Calculated properties

When triclinic ZrNa2Rb2S3Se [#1] is calculated with DFT-PBEsol (remark: without LO-TO splitting), the top zone-centre optical mode is 385 cm-1.
We ran DFT (r2SCAN) on MoW3 [Immm] (+1% biaxial strain in the (010) plane) (remark: without LO-TO splitting) and found that its top zone-centre optical mode is 250 cm-1.